{"formula": "Al2(SeO4)3 (aluminum selenate)", "sg": "R-3, No. 148", "xc": "DD-RSH-CAM with spin-orbit coupling", "calculated bandgap [eV]": 8.64}